Calculated properties

## ReSc₃O (C2/m, No. 12)
DFT (r2SCAN) results
formation energy per atom: -1.38 eV/atom

## Sn₂Ni₄Sr (I4/mcm, No. 140)
DFT (r2SCAN) results
formation energy per atom: -0.29 eV/atom

## Sc₃Te₄ (R3m, No. 160)
r2SCAN+rVV10 results
formation energy per atom: -1.37 eV/atom

## La5Ga2Bi (I4/mcm)
DFT (r2SCAN) results
formation energy per atom: -0.71 eV/atom

## Sc₂CaTe₄ (Pnma, No. 62)
DFT (r2SCAN) results
formation energy per atom: -1.55 eV/atom

## Co₃Mn₂Si (P3̄m1, No. 164)
DFT (r2SCAN) results
formation energy per atom: -0.36 eV/atom

## InScEr (P6₃/mmc, No. 194)
DFT (r2SCAN) results
formation energy per atom: -0.48 eV/atom

## tetragonal InTlTe₂ (I4/mcm, No. 140)
DFT (r2SCAN) results
formation energy per atom: -0.49 eV/atom